monoclinic NbLaPb2O6 (C2/m, No. 12), -0.5% biaxial strain parallel to (010) | PBE | ΔE vs. the undeformed cell: 0.513 meV/atom | mean in-plane stress σ∥ (positive = tensile): -0.819 GPa
orthorhombic NiCoB (Ima2, No. 46), (001) plane strained biaxially by +1.6%, remaining dimensions unchanged | PET-OMat-S (machine-learned potential) | ΔE vs. the undeformed cell: 7.463 meV/atom | mean in-plane stress σ∥ (positive = tensile): 8.286 GPa
ferroelectric LiNbO3 (R3c), -1.5% uniaxial strain along [11-20], other dimensions held | PET-OMAD-S (machine-learned potential) | ΔE vs. the undeformed cell: 1.524 meV/atom | uniaxial tensile stress (negative in compression): -3.055 GPa
tetragonal Sn4PbSeTe4 (I4/mmm, No. 139), -1% biaxial strain parallel to (001) | MACE-MPA-0 (machine-learned potential) | ΔE vs. the undeformed cell: 2.117 meV/atom | mean in-plane stress σ∥ (positive = tensile): -1.086 GPa
rhombohedral CuGaInO4 (R3m, No. 160), ε_[11-20] = +0.75%, uniaxial | PET-OMat-S (machine-learned potential) | ΔE vs. the undeformed cell: 0.162 meV/atom | uniaxial tensile stress (negative in compression): 0.594 GPa
Ba2RuTaO6 (P4/mmm), +3% biaxial strain in the (001) plane, other dimensions held | PET-OMat-S (machine-learned potential) | ΔE vs. the undeformed cell: 28.32 meV/atom | mean in-plane stress σ∥ (positive = tensile): 10.15 GPa
rhombohedral Bi2MnSe2Te2 (R3m, No. 160), (0001) plane strained biaxially by +2%, remaining dimensions unchanged | MACE-MPA-0+D3(BJ) (machine-learned potential) | ΔE vs. the undeformed cell: 6.700 meV/atom | mean in-plane stress σ∥ (positive = tensile): 1.843 GPa
orthorhombic zirconium titanate (ZrTiO4) (Cmmm, No. 65), ε_[001] = +1.5%, uniaxial | rigid-ion Morse (force field) | ΔE vs. the undeformed cell: 2.686 meV/atom | uniaxial tensile stress (negative in compression): 4.934 GPa
L10 NiFe (P4/mmm), -1.5% biaxial strain in the (100) plane | SevenNet-l3i5 (machine-learned potential) | ΔE vs. the undeformed cell: 5.587 meV/atom | mean in-plane stress σ∥ (positive = tensile): -5.247 GPa
monoclinic MoTiN2 (Cc, No. 9), -0.75% biaxial strain parallel to (100) | PET-OMat-S (machine-learned potential) | ΔE vs. the undeformed cell: 1.850 meV/atom | mean in-plane stress σ∥ (positive = tensile): -4.100 GPa
orthorhombic GeSi2O6 (C222, No. 21), -2.4% biaxial strain parallel to (001) | PBE | ΔE vs. the undeformed cell: 6.171 meV/atom | mean in-plane stress σ∥ (positive = tensile): -2.760 GPa
Hf4Se3S5, freestanding sheet, biaxial in-plane strain ε = +2.4% | SevenNet-0 (machine-learned potential) | ΔE vs. the undeformed cell: 10.47 meV/atom | mean normal membrane stress (tension positive): 1.718 N/m
Fe2PtNi (Pmmm), +0.8% biaxial strain in the (010) plane | MACE-MPA-0 (machine-learned potential) | ΔE vs. the undeformed cell: 1.014 meV/atom | mean in-plane stress σ∥ (positive = tensile): 1.571 GPa
rhombohedral InAlPAs (R3m, No. 160), -0.8% biaxial strain parallel to (11-20) | r2SCAN (remark: doubtful: it includes the strain energy of another functional's geometry) | ΔE vs. the undeformed cell: -1.686 meV/atom
cubic Cd4Se3S (P-43m, No. 215), +0.5% biaxial strain parallel to (001) | CHGNet 0.3.0 (machine-learned potential) | ΔE vs. the undeformed cell: 0.038 meV/atom | mean in-plane stress σ∥ (positive = tensile): 0.058 GPa
tetragonal BaNi2As2 (I4/mmm), -1% uniaxial strain along [001] | MACE-MPA-0 (machine-learned potential) | ΔE vs. the undeformed cell: 0.263 meV/atom | uniaxial tensile stress (negative in compression): -0.424 GPa